Simulation summary

According to HSE06+D3(BJ), BiSb3Se6 [Pm] has a heat of formation of -0.30 eV atom⁻¹.
At the DFT (PBEsol) level, tetragonal Hf1 Si1 Ti1 [I4/mmm, No. 139] shows a heat of formation of -0.78 eV atom⁻¹.
According to hybrid DFT (HSE06), rhombohedral ordered Si0.5Ge0.125Sn0.375 [R3, No. 146] (remark: doubtful: it includes the strain energy of another functional's geometry) has a heat of formation of 0.32 eV atom⁻¹.
According to hybrid DFT (HSE06), In3AlAs2Sb2 [P3m1] has a heat of formation of -0.28 eV atom⁻¹.